Calculated properties

r²SCAN+rVV10 with HSE06 band edges gives N on S's site in W2SeS3 in Pm (site 1b at 0.33 0.5 0.24, in the growth that favours it most) a formation energy in the 0 charge state with the Fermi level at the valence band maximum of 1.44 eV and a formation energy in the -1 charge state with the Fermi level at the valence band maximum of 1.53 eV.

r²SCAN+rVV10 with HSE06 band edges gives Te on W's site in W3Te2Se4 in P-6m2 (site 1a at 0 0 0, in the growth that favours it most) (remark: further charges may be stable) a formation energy in the +2 charge state with the Fermi level at the valence band maximum of 3.33 eV, a formation energy in the +1 charge state with the Fermi level at the valence band maximum of 3.53 eV, a formation energy in the 0 charge state with the Fermi level at the valence band maximum of 3.99 eV and a formation energy in the -1 charge state with the Fermi level at the valence band maximum of 4.83 eV.

r²SCAN with HSE06 band edges gives a Te atom occupying a Sb lattice site in SrCuSbOSe$_{2}$ in No. 11 (growth conditions most conducive to defect formation) a formation energy in the +1 charge state with the Fermi level at the valence band maximum of 0.27 eV, a formation energy in the -1 charge state with the Fermi level at the valence band maximum of 2.45 eV, a formation energy in the -2 charge state with the Fermi level at the valence band maximum of 4.04 eV and a formation energy in the -3 charge state with the Fermi level at the valence band maximum of 5.55 eV.

r²SCAN with HSE06 band edges predicts that an Al atom occupying a Zn lattice site in Cu$_{2}$ZnSnS$_{4}$ in No. 121 (growth conditions most conducive to defect formation) has a formation energy in the +1 charge state with the Fermi level at the valence band maximum of -0.16 eV and a formation energy in the 0 charge state with the Fermi level at the valence band maximum of 0.98 eV.